tetragonal Be1 Mo1 O4 (#82) by r²SCANh => formation energy -2.34 eV/atom
monoclinic Ca14 H2 O39 Ti13 (#6), neutral Ti vacancy, under titanium-rich conditions by r2SCAN => formation energy 2.80 eV